Computed values

Within DFT-r2SCAN, Mn$_{4}$Ir$_{3}$Ga (space group Pmmm, #47) is found to have a bulk elastic modulus of 177 GPa. NiIn2 (space group Fm-3m) was studied in DFT-r2SCAN, where its bulk elastic modulus equals 93 GPa. Within r²SCAN+U, Mg$_{11}$V$_{5}$O$_{16}$ (space group Pm, #6) is found to have a bulk elastic modulus of 172 GPa. Within DFT-r2SCAN, TiMnFe$_{4}$ (space group F$\bar{4}$3m, #216) is found to have a bulk elastic modulus of 155 GPa.